| Formula | Space group | System | lab value | Functional | Remark | Result |
|---|---|---|---|---|---|---|
| Pb2SeS3 | No. 26 | - | - | DFT-HSE06 | - | volume 24.5 Å³/atom |
| C2H6N10S2 | No. 2 | - | - | r2SCAN+D3(BJ) | - | formation energy 0.17 eV/atom |
| PbSrCu2Lu2Se6 | No. 38 | - | - | DFT-r2SCAN | - | formation energy -1.45 eV/atom |
| Hf3AlN | Cmcm | - | - | DFT-HSE06 | - | density of states within about 0.2 eV of the Fermi level 0.362 states/eV per atom |
| V2Zr2S7Se | No. 8 | - | - | DFT-r2SCAN | - | magnetic moment 0.17 μB/atom |
| Bi2U | No. 62 | - | Bi2U (Cu2Sb type, P4/nmm): ordered moment = 2.1 μB (for U, neutron diffraction) | v2-sregTM | - | density of states within about 0.4 eV of the Fermi level 1.088 states/eV per atom; spin polarisation near the Fermi level 64.56 %; largest spin moment on one atom 2.348 μB |
| C6H8B2O4 | No. 2 | (010) biaxial strain, ε∥ = +2.4%, ε⊥ = 0 | - | evGW@r2SCAN | - | computed smallest direct gap 6.766 eV |
| SnAg2MgTe3Se | No. 38 | Cm atomic arrangement with 42% mixed pairs | - | r2SCAN+rVV10 | doubtful: it includes the strain energy of another functional's geometry | energy relative to the Cm order with 50% unlike pairs 7.408 meV/atom |
| Ag3RbI6 | No. 65 | - | - | DFT-PBEsol | - | computed band gap 0.00 eV |
| Al4Ga2LuP7 | No. 44 | at p = 1 GPa | - | DFT-r2SCAN | - | computed smallest direct gap 1.542 eV |
| Sr4CuAg3Zn2 | Cm | -1% biaxial strain in the (001) plane | - | DFT-HSE06 | - | volume 27.3 Å³/atom |
| Ta2Ti3Zr3N2 | No. 69 | - | - | PET-OMAD-S (machine-learned potential) | - | formation energy -0.78 eV/atom |